Calculated properties

LAK on r2SCAN geometries gives an O atom (bonded to 1 Ga and 3 Zn at 1.92 to 2.08 Å) in amorphous multicomponent oxide with In, Ga and Zn cations in a mole ratio of 1:3:6 (defect-free, quenched sample 5) (remark: such values missed their lab check; a learned potential made the glass) an oxygen-17 quadrupolar coupling C_Q of 2.41 MHz.
HSE06 on r2SCAN geometries predicts that an O atom (bonded to 2 In and 2 Zn; 2.43 Å from the defect) at interstitial H (charge -1; as H on metal; nearest metals Zn at 1.6 Å, In at 1.8 Å, Zn at 2.4 Å, Zn at 2.9 Å and Zn at 3.1 Å) in amorphous In-Zn oxide (In:Zn = 1:2) (remark: such values missed their lab check; a learned potential made the glass; usually not the lowest form at this charge) has an oxygen-17 quadrupolar coupling C_Q of -2.62 MHz.
LAK on r2SCAN geometries predicts that an O atom (bonded to 3 In at 2.06 to 2.11 Å) in amorphous InGaO_x (In/Ga = 2/1) (defect-free, quenched sample 4) (remark: such values missed their lab check; a learned potential made the glass) has an oxygen-17 quadrupolar coupling C_Q of 1.86 MHz.
r2SCAN with semicore states predicts that an O atom (bonded to 3 In and 1 Zn at 1.92 to 2.64 Å) in amorphous In-Zn oxide (In:Zn = 2:1) (defect-free, quenched sample 3) (remark: such values missed their lab check; a learned potential made the glass) has an oxygen-17 quadrupolar coupling C_Q of 2.51 MHz.
LAK on r2SCAN geometries gives an O atom (bonded to 3 In; 3.16 Å from the defect) at an O vacancy (charge +2; the missing O was bonded to 4 In; nearest metals In at 2.2 Å, In at 2.4 Å, In at 2.5 Å, In at 2.7 Å and In at 3.6 Å) in amorphous multicomponent oxide with In, Ga and Zn cations in a mole ratio of 4:1:1 (remark: such values missed their lab check; a learned potential made the glass) an oxygen-17 quadrupolar coupling C_Q of 5.33 MHz.
HSE06 on r2SCAN geometries gives an O atom (bonded to 2 In and 1 Ga; 2.51 Å from the defect) at interstitial H (charge +1; as a hydroxyl; nearest metals Ga at 2.3 Å, Ga at 2.5 Å, Ga at 2.6 Å, Ga at 2.7 Å and Ga at 2.9 Å) in amorphous InGaO_x (In/Ga = 1/5) (remark: such values missed their lab check; a learned potential made the glass) an oxygen-17 quadrupolar coupling C_Q of 5.35 MHz.
LAK on r2SCAN geometries predicts that an O atom (bonded to 3 Ga and 1 Zn; 3.68 Å from the defect) at interstitial H (charge +1; as a hydroxyl; nearest metals Ga at 2.5 Å, Ga at 2.6 Å, Ga at 2.6 Å, Ga at 3.1 Å and Ga at 3.2 Å) in amorphous multicomponent oxide with In, Ga and Zn cations in a mole ratio of 1:4:1 (remark: such values missed their lab check; a learned potential made the glass) has an oxygen-17 quadrupolar coupling C_Q of 3.46 MHz.
LAK on r2SCAN geometries gives an O atom (bonded to 2 In and 1 Ga at 1.81 to 2.08 Å) in amorphous InGaO_x (In/Ga = 1/2) (defect-free, quenched sample 3) (remark: such values missed their lab check; a learned potential made the glass) an oxygen-17 quadrupolar coupling C_Q of 5.17 MHz.
LAK on r2SCAN geometries predicts that an O atom (bonded to 1 Ga and 3 Zn at 1.94 to 2.05 Å) in amorphous GaZnO_x (Ga/Zn = 1/1) (defect-free, quenched sample 6) (remark: such values missed their lab check; a learned potential made the glass) has an oxygen-17 quadrupolar coupling C_Q of 1.44 MHz.
LAK on r2SCAN geometries predicts that an O atom (bonded to 3 Ga; 2.72 Å from the defect) at interstitial H (charge +1; as a hydroxyl; nearest metals Ga at 2.4 Å, Ga at 2.5 Å, Ga at 2.8 Å, Ga at 3.0 Å and Ga at 3.1 Å) in amorphous Ga2O3 (remark: such values missed their lab check; a learned potential made the glass; includes a lasting rearrangement of the glass) has an oxygen-17 quadrupolar coupling C_Q of 4.87 MHz.
LAK on r2SCAN geometries gives an O atom (neighbours Ga at 1.88 Å (which has 4 O), Zn at 1.97 Å (4 O), Zn at 2.01 Å (3 O), Zn at 2.03 Å (4 O); 3.19 Å from the defect) at an O vacancy (charge +2; the missing O was bonded to 2 Ga and 1 Zn; nearest metals Zn at 2.3 Å, Ga at 2.9 Å, Ga at 2.9 Å, Zn at 3.0 Å and Zn at 3.2 Å) in amorphous Ga-Zn oxide (Ga:Zn = 1:5) (remark: such values missed their lab check; a learned potential made the glass; includes a lasting rearrangement of the glass) an oxygen-17 quadrupolar coupling C_Q of 1.27 MHz and an asymmetry parameter η of the electric field gradient tensor of 0.53.
LAK on r2SCAN geometries gives an O atom (bonded to 2 In and 1 Ga at 1.83 to 2.22 Å) in amorphous multicomponent oxide with In, Ga and Zn cations in a mole ratio of 2:1:2 (defect-free, quenched sample 5) (remark: such values missed their lab check; a learned potential made the glass) an oxygen-17 quadrupolar coupling C_Q of 4.50 MHz.